B2 PdMn, ε<sub>biax</sub> = +1% in the (110) plane | PET-OMat-S (machine-learned potential) (remark: not the ground state) | lowest optical phonon at the zone centre (negative if imaginary) 181.0 cm⁻¹
Nb<sub>2</sub>ZrHfGe<sub>2</sub> in I4mm | PET-MAD-S 1.6 (machine-learned potential) | lowest optical phonon at the zone centre (negative if imaginary) 94.89 cm⁻¹
CdPbBr<sub>2</sub>I<sub>2</sub> in C2/m, [010], [001] shear strain component = +1.12% | r2SCAN+D3(BJ) | lowest optical phonon at the zone centre (negative if imaginary) 33.04 cm⁻¹
RuNbN<sub>2</sub> in Pmc2<sub>1</sub> | SevenNet-0 (machine-learned potential) | lowest optical phonon at the zone centre (negative if imaginary) 62.00 cm⁻¹